Compound	Symmetry	System	Functional	Remark	Surface energy γ [J/m2]
TbMn4Al8 intermetallic	I4/mmm, tetragonal	(111) slab	r2SCAN	-	1.57
CuInAl4S8 (copper indium aluminum sulfide)	F-43m, cubic	(100) slab	r2SCAN	may be polar	0.44
La3Sn4 intermetallic	Cmcm, orthorhombic	(021) slab	PBEsol	-	0.85
Hf2MoSi2 (hafnium molybdenum silicide)	P4/mbm, tetragonal	(301) slab	r2SCAN	-	2.47
L12 Ni3Ge	Pm-3m	(221) surface	r2SCAN	-	2.04
Co3Mo2Si Laves phase (10-10) surface	-	spin polarisation off	PBEsol	-	3.29
ZrGe11N16	Pm	(10-2) surface	r2SCAN	may be polar	1.53
Nb2Cu3Ga intermetallic	P6_3/mmc, hexagonal	(11-22) slab	r2SCAN	-	2.04
Nb4SiTe4 (210) surface	Pbam, orthorhombic	-	r2SCAN+rVV10	-	0.18
Sr8Sb4OF2 (001) surface	I4/mmm, tetragonal	-	r2SCAN+rVV10	-	0.53
kravtsovite (Ag2PdS)	-	(530) slab	r2SCAN	-	0.71
Nb3Sb2Te5 (221) surface	P4_2/mnm, tetragonal	-	r2SCAN	may be polar	0.90
BaPd5Sn3	Cmcm	(113) surface	r2SCAN	-	0.96
CaSnSe2	R-3m	(10-14) surface	r2SCAN	-	0.28
CaMg3Cu	Pnma	(212) surface	r2SCAN	-	0.77
Zr2Fe3Si (zirconium iron silicide)	P6_3/mmc, hexagonal	(11-20) slab	r2SCAN	-	2.35
Zr2CoCuGe2 (zirconium cobalt copper germanide)	P3m1, trigonal	(01-12) slab, spin polarisation off	r2SCAN+rVV10	-	2.08
GaAlO2 (gallium aluminum oxide)	R-3m, rhombohedral	(0001) slab	r2SCAN	-	0.85
CaAs2O6	P-31m	(10-11) surface	r2SCAN	-	0.86
Nb3Ni3Ga2 intermetallic	Cmcm, orthorhombic	(021) slab, spin polarisation off	r2SCAN	perhaps lowered by a distortion	2.27
Ca5Si2N6 (11-1) surface	C2/c, monoclinic	-	r2SCAN+rVV10	-	1.28
Lu3Fe7Co2 intermetallic	R-3m, rhombohedral	(01-15) slab	r2SCAN	-	1.99
La6SbBr8 (0001) surface	R-3, rhombohedral	-	r2SCAN+rVV10	-	0.11
In2CuPSe2 (001) surface	I-4m2, tetragonal	-	r2SCAN+rVV10	may be polar	1.15
PrMg2Ni9 intermetallic	R-3m, rhombohedral	(10-11) slab	r2SCAN	-	1.82
FeCo6 intermetallic	R-3, rhombohedral	(21-31) slab	r2SCAN	-	2.43
BaCu2Se2	I4/mmm	(103) surface	r2SCAN	-	0.36
Ti7Ta8RuC16 (titanium tantalum ruthenium carbide)	P-1, triclinic	(013) slab	r2SCAN	-	1.69
GdPtZn2 intermetallic	Cmcm, orthorhombic	(010) slab	r2SCAN	-	1.05
Sr2GaSnN (strontium gallium tin nitride)	P2_1/m, monoclinic	(11-2) slab	r2SCAN	-	0.64
Ti4V3Mn5	Amm2	(102) surface	r2SCAN	-	2.46
UB12	Fm-3m	(331) surface	r2SCAN+rVV10	-	3.64